First-principles data

| formula | system | theory | remark | fraction of sites with stable charge state +1 [%] | fraction of sites with stable charge state -1 [%] | fraction of sites with stable charge state 0 [%] |
|---|---|---|---|---|---|---|
| oxygen vacancy containing a single hydrogen atom, low-density amorphous InGaZnO4, 4.75 g/cc | sample of 24 electron-trapping sites, Fermi energy at the conduction band edge | HSE06 | a learned potential made the glass; not checked against measurements | 79 | 17 | 4 |